Simulation summary

| Compound | Space group | System | Method | Result |
|---|---|---|---|---|
| Li$_2$Co$_2$P$_3$O$_{11}$ | P1, No. 1 | element: Li | r2SCAN+U | mean binding energy of the Li 4.96 eV per atom; mean voltage for removing all the Li 4.96 V; swelling with the Li, against the emptied crystal 1.0 %; energy above rivals with all the Li removed 94 meV per atom; mean voltage of taking out all its Li 4.96 V |
| Pt$_3$Lu$_5$ | P6$_3$/mcm, No. 193 | - | DFT (r2SCAN) | ΔE$_f$ -1.11 eV atom⁻¹ |
| Mo$_3$Np$_2$Si$_4$ | P2$_1$/c, No. 14 | - | DFT (r2SCAN) | site magnetic moment (max.) 3.39 μB; magnetization 0.52 T; absolute spin polarisation at the Fermi level 5 % |
| FeMnV$_2$ | Fm-3m, No. 225 | - | DFT (r2SCAN) | density ρ 6.67 g/cm3; energy above the convex hull of competing phases 15 meV atom⁻¹; cohesive energy (E$_{coh}$) 4.46 eV atom⁻¹; density of states at the Fermi level 0.40 per eV per atom |
| V$_2$PO$_4$N | Cc, No. 9 | - | a study of an altermagnet's splitting in HSE06 (with r2SCAN+rVV10's k-mesh correction) | mean altermagnetic spin-splitting energy calculated with the HSE06 hybrid functional 0.045 eV |
| LuLaSe$_3$ | Pnma, No. 62 | - | hybrid DFT (HSE06) | calculated minimum direct band gap 0.99 eV |
| TiVAs2 | P-3m1 | - | DFT (r2SCAN) | site magnetic moment (max.) 1.85 μB; magnetization 0.00 T; absolute spin polarisation at the Fermi level 0.0 %; min(E$_{non}$-FM) − E$_{FM}$ -115 meV per magnetic atom |
| Cu$_3$BSe$_4$ | I-42m, No. 121 | - | HSEsol | calculated energy band gap 0.00 eV |